At the GGA-PBE level, the (100) surface of ZrO2 [P42/nmc] (8.9 Å film) shows an electron affinity of 1.92 eV. Experiment gives ZrO2 (phase not stated) an electron affinity of 2.5 eV. According to HSE06@PBE, the (100) face of AlGaSb2 [P-4m2] (19.6 Å thin film) has an electron affinity of 3.79 eV. According to DFT-LDA, a two-dimensional (2D) nanosheet of 1T-SSeSn (1 layer thick) (remark: doubtful) has an electron affinity of 5.53 eV. At the GGA-PBEsol level, a two-dimensional (2D) nanosheet of MoSe4W shows an electron affinity of 3.69 eV. According to DFT-LDA, the (010) surface of HfSnO4 [Cmmm] (13.6 Å film) has an electron affinity of 5.95 eV. According to HSE03, the (101) surface of Mg4SiGe [P4/mmm] (10.9 Å film) has an electron affinity of 2.68 eV. According to PBEsol+D3, the (010) face of As2GaIn4Sb3 [Cm] (4.4 Å thin film) has an electron affinity of 3.55 eV. According to HSE06@PBE, the (100) surface of In3Al2As5 [Imm2] (6.3 Å film) has an electron affinity of 4.51 eV. At the GGA-PBE level, the (100) face of polar orthorhombic hafnium(IV) oxide [Pca21] (7.9 Å thin film) shows an electron affinity of 2.95 eV. When HfO2 (phase not stated) is measured, the electron affinity is 2.7 eV. At the GGA-PBE level, the (110) face of InSb (indium monoantimonide) (9.4 Å thin film) shows an electron affinity of 3.86 eV. Measurements on it find an electron affinity of 4.59 eV (single crystal, (110) face, photoelectric threshold minus gap). At the HSE03 level, a two-dimensional (2D) nanosheet of 3R-MoSSe [R3m] (1 layer thick) (remark: doubtful) shows an electron affinity of 3.50 eV. At the revTPSS level, the (010) surface of InGa3As4 [Cm] (8.3 Å film) shows an electron affinity of 3.82 eV. At the GGA-PBE level, the (100) face of AlGaN2 [Pca21] (13.7 Å thin film) shows an electron affinity of 3.55 eV. According to r2SCAN+rVV10, the (010) face of AlNbO4 (aluminum orthoniobate) [Pbcn] (11.3 Å thin film) has an electron affinity of 3.95 eV. At the GGA-PBEsol level, the (11-20) face of CaPbS2 [R-3m] (4.1 Å thin film) shows an electron affinity of 2.39 eV. According to GGA-PBE, the (11-20) face of Al2AsP [R3m] (9.9 Å thin film) has an electron affinity of 4.67 eV. According to DFT-LDA, the (10-10) face of GeSn [P63mc] (H-terminated 11.2 Å slab) has an electron affinity of 4.22 eV. At the HSE06@PBE level, the (11-20) face of CdMgS2 [P3m1] (4.0 Å thin film) shows an electron affinity of 3.15 eV. According to HSE06@PBE, the (001) face of scheelite-type zirconium(IV) silicate (7.8 Å thin film) has an electron affinity of 2.45 eV. According to HSE06@PBE, the (11-20) face of AsIZn2 [P3m1] (4.2 Å thin film) has an electron affinity of 2.76 eV. According to PBE+D3(BJ), a two-dimensional (2D) nanosheet of copper monoiodide-V (5-layer-thick film) has an electron affinity of 3.00 eV. In the lab, CuI (F-43m) shows an electron affinity of 3 eV. At the HSE03 level, a sheet of ZrSnS4 [P2/m] (4 layers) shows an electron affinity of 6.29 eV. At the PBE+D3 level, the (110) surface of AlN [F-43m] (4.6 Å film) shows an electron affinity of 3.59 eV. When AlN (phase not stated) is measured, the electron affinity is 1.9 eV (clean surface, approximate). At the r²SCAN level, the (100) face of AgFSSr [P4/nmm] (8.1 Å thin film) shows an electron affinity of 2.68 eV. According to r²SCAN, a (10-10) slab of GaN (gallium mononitride) (approximately 14 Å thick) has an electron affinity of 3.87 eV. At the HSE06@PBE level, the (010) face of GeSi2 [Imm2] (H-terminated 17.7 Å slab) shows an electron affinity of 3.49 eV. At the GGA-PBE level, the (11-20) face of ScAlO3 (scandium orthoaluminate) [R3c] (10.2 Å thin film) shows an electron affinity of 2.78 eV. At the HSE06@PBE level, the (10-10) face of LiGaS2 (lithium gallium disulfide) [P-3m1] (15.3 Å thin film) shows an electron affinity of 4.59 eV. At the GGA-PBE level, the (010) face of sinoite (disilicon dinitride oxide) (11.1 Å thin film) shows an electron affinity of 3.49 eV. At the HSE06@PBE level, the (11-20) surface of GaAl2P3 [P3m1] (9.6 Å film) shows an electron affinity of 4.39 eV. At the DFT-LDA level, a two-dimensional (2D) nanosheet of Hf4S10Ti [C2/m] (2-layer-thick film) shows an electron affinity of 5.86 eV. At the r²SCAN level, a sheet of InAl2Se2S (remark: doubtful) shows an electron affinity of 3.76 eV.